{"compound": "gaseous GaCl3(SMe2)", "system": "name: trichloro(dimethyl sulfide)gallium", "method": "binary-encounter-Bethe (BEB) theory on Hartree-Fock orbitals with an ωB97M-V threshold", "remark": "this method missed its lab check", "maximum of the total ionization cross section σ_ion(E) for electron collisions [Å²]": 20.2}
{"compound": "gaseous Rh(EtCp)(C2H4)2", "system": "name: (ethylcyclopentadienyl)bis(ethylene)rhodium", "method": "binary-encounter-Bethe (BEB) theory on G0W0 levels//ωB97X-D3(BJ)", "remark": "not checked against measurements", "maximum of the total ionization cross section σ_ion(E) for electron collisions [Å²]": 37.8, "E(σ_max) for electron-impact ionization [eV]": 71}
{"compound": "gaseous AlCl(SMe)", "system": "name: chloro(methanethiolato)aluminium", "method": "binary-encounter-Bethe (BEB) theory on G0W0 levels//ωB97X-D3(BJ)", "remark": "this method missed its lab check", "maximum of the total ionization cross section σ_ion(E) for electron collisions [Å²]": 14.0}
{"compound": "gaseous AsH2", "system": "name: arsenic dihydride", "method": "binary-encounter-Bethe (BEB) theory on G0W0 levels//ωB97X-D3(BJ)", "remark": "this method missed its lab check", "maximum of the total ionization cross section σ_ion(E) for electron collisions [Å²]": 5.18}
{"compound": "gaseous Ti(OtBu)", "system": "name: (tert-butoxo)titanium", "method": "binary-encounter-Bethe (BEB) theory on G0W0 levels//ωB97X-D3(BJ)", "remark": "not checked against measurements; a ground state's spin is unsure", "maximum of the total ionization cross section σ_ion(E) for electron collisions [Å²]": 18.6, "E(σ_max) for electron-impact ionization [eV]": 71}
{"compound": "gaseous Se(SiH3)2", "system": "name: bis(silyl)selenium", "method": "binary-encounter-Bethe (BEB) theory on Hartree-Fock orbitals with an ωB97M-V threshold", "remark": "this method missed its lab check", "maximum of the total ionization cross section σ_ion(E) for electron collisions [Å²]": 12.8}
{"compound": "gaseous Ta(NtBu)(NEt2)2", "system": "name: (tert-butylimido)bis(diethylamido)tantalum", "method": "binary-encounter-Bethe (BEB) theory on G0W0 levels//ωB97X-D3(BJ)", "remark": "not checked against measurements", "maximum of the total ionization cross section σ_ion(E) for electron collisions [Å²]": 49.9, "E(σ_max) for electron-impact ionization [eV]": 71}
{"compound": "gaseous AlMe2(NC4H8)", "system": "name: dimethyl(pyrrolidino)aluminium", "method": "binary-encounter-Bethe (BEB) theory on G0W0 levels//ωB97X-D3(BJ)", "remark": "this method missed its lab check", "maximum of the total ionization cross section σ_ion(E) for electron collisions [Å²]": 23.4}
{"compound": "gaseous MoCl3(OiPr)", "system": "name: trichloro(isopropoxo)molybdenum", "method": "binary-encounter-Bethe (BEB) theory on G0W0 levels//ωB97X-D3(BJ)", "remark": "not checked against measurements", "maximum of the total ionization cross section σ_ion(E) for electron collisions [Å²]": 25.3, "E(σ_max) for electron-impact ionization [eV]": 73}
{"compound": "gaseous AlMe(acac)", "system": "name: (acetylacetonato)(methyl)aluminium", "method": "binary-encounter-Bethe (BEB) theory on G0W0 levels//ωB97X-D3(BJ)", "remark": "this method missed its lab check", "maximum of the total ionization cross section σ_ion(E) for electron collisions [Å²]": 22.0}
{"compound": "gaseous MoO(acac)2", "system": "name: bis(acetylacetonato)oxomolybdenum", "method": "binary-encounter-Bethe (BEB) theory on G0W0 levels//ωB97X-D3(BJ)", "remark": "not checked against measurements", "maximum of the total ionization cross section σ_ion(E) for electron collisions [Å²]": 39.6, "E(σ_max) for electron-impact ionization [eV]": 79}
{"compound": "gaseous As4", "system": "name: tetraarsenic", "method": "binary-encounter-Bethe (BEB) theory on G0W0 levels//ωB97X-D3(BJ)", "remark": "this method missed its lab check", "maximum of the total ionization cross section σ_ion(E) for electron collisions [Å²]": 17.9}
{"compound": "gaseous B(NH2)", "system": "name: amidoboron", "method": "binary-encounter-Bethe (BEB) theory on Hartree-Fock orbitals with an ωB97M-V threshold", "remark": "this method missed its lab check", "maximum of the total ionization cross section σ_ion(E) for electron collisions [Å²]": 4.62}
{"compound": "gaseous MoO(NMe2)", "system": "name: (dimethylamido)oxomolybdenum", "method": "binary-encounter-Bethe (BEB) theory on G0W0 levels//ωB97X-D3(BJ)", "remark": "not checked against measurements", "maximum of the total ionization cross section σ_ion(E) for electron collisions [Å²]": 15.8, "E(σ_max) for electron-impact ionization [eV]": 75}
{"compound": "gaseous Mo(NMe2)4", "system": "name: tetrakis(dimethylamido)molybdenum", "method": "binary-encounter-Bethe (BEB) theory on G0W0 levels//ωB97X-D3(BJ)", "remark": "not checked against measurements", "maximum of the total ionization cross section σ_ion(E) for electron collisions [Å²]": 44.0, "E(σ_max) for electron-impact ionization [eV]": 70}
{"compound": "gaseous OsMe2", "system": "name: dimethylosmium", "method": "binary-encounter-Bethe (BEB) theory on G0W0 levels//ωB97X-D3(BJ)", "remark": "not checked against measurements", "maximum of the total ionization cross section σ_ion(E) for electron collisions [Å²]": 14.8, "E(σ_max) for electron-impact ionization [eV]": 65}
{"compound": "gaseous BiH2", "system": "name: bismuth dihydride", "method": "binary-encounter-Bethe (BEB) theory on Hartree-Fock orbitals with an ωB97M-V threshold", "remark": "this method missed its lab check", "maximum of the total ionization cross section σ_ion(E) for electron collisions [Å²]": 6.25}
{"compound": "gaseous SnH2(OMe2)", "system": "name: (dimethyl ether)dihydridotin", "method": "binary-encounter-Bethe (BEB) theory on G0W0 levels//ωB97X-D3(BJ)", "remark": "this method missed its lab check", "maximum of the total ionization cross section σ_ion(E) for electron collisions [Å²]": 13.5}
{"compound": "gaseous SiH2Cl2", "system": "name: dichlorosilane (DCS)", "method": "binary-encounter-Bethe (BEB) theory on G0W0 levels//ωB97X-D3(BJ)", "remark": "this method missed its lab check", "maximum of the total ionization cross section σ_ion(E) for electron collisions [Å²]": 10.4}
{"compound": "gaseous Mg(NHMe)(NEtMe)", "system": "name: (ethylmethylamido)(methylamido)magnesium", "method": "binary-encounter-Bethe (BEB) theory on Hartree-Fock orbitals with an ωB97M-V threshold", "remark": "this method missed its lab check", "maximum of the total ionization cross section σ_ion(E) for electron collisions [Å²]": 18.8}
{"compound": "gaseous SiF3(OPh)", "system": "name: trifluoro(phenoxy)silane", "method": "binary-encounter-Bethe (BEB) theory on G0W0 levels//ωB97X-D3(BJ)", "remark": "this method missed its lab check", "maximum of the total ionization cross section σ_ion(E) for electron collisions [Å²]": 19.7}
{"compound": "gaseous ZnCl2(CO)", "system": "name: carbonyldichlorozinc", "method": "binary-encounter-Bethe (BEB) theory on G0W0 levels//ωB97X-D3(BJ)", "remark": "this method missed its lab check", "maximum of the total ionization cross section σ_ion(E) for electron collisions [Å²]": 12.2}
{"compound": "gaseous Mg(NH2)(OtBu)", "system": "name: amido(tert-butoxo)magnesium", "method": "binary-encounter-Bethe (BEB) theory on G0W0 levels//ωB97X-D3(BJ)", "remark": "this method missed its lab check", "maximum of the total ionization cross section σ_ion(E) for electron collisions [Å²]": 19.6}
{"compound": "gaseous ZnH(NH2)", "system": "name: amidohydridozinc", "method": "binary-encounter-Bethe (BEB) theory on G0W0 levels//ωB97X-D3(BJ)", "remark": "this method missed its lab check", "maximum of the total ionization cross section σ_ion(E) for electron collisions [Å²]": 6.30}